DFT results

Q: What does HSE give for cubic K2HgPdF6 (Fm-3m, no. 225)?
A: The calculated band gap Eg is 2.40 eV.

Task: estimate the r2SCAN+rVV10 result for orthorhombic BaSbO2Cl (Cmcm, no. 63).
Answer: calculated band gap Eg 3.34 eV